DFT results

With rev-vdW-DF2, we obtain for CHCHCHCHC adsorbed on RuAl(110) exposing both Al and Ru atoms a minimum bond length from adsorbed-species carbon to surface ruthenium of 1.99 Å, a minimum bond length from adsorbed-species carbon to surface aluminum of 2.20 Å, a minimum bond length from adsorbed-species hydrogen to surface ruthenium of 1.75 Å, a longest C-C bond length in the adsorbate of 1.41 Å and a max. C-H bond length (adsorbate) of 1.26 Å.
With rev-vdW-DF2, we obtain for CH3(ads) on O-precovered Ru(0001) with an O areal density of 11.8 × 10^14 cm⁻² (1.02 nm² surface supercell) a minimum bond length from adsorbed-species carbon to surface ruthenium of 2.15 Å and a C-H bond length of the adsorbed species of 1.10 Å.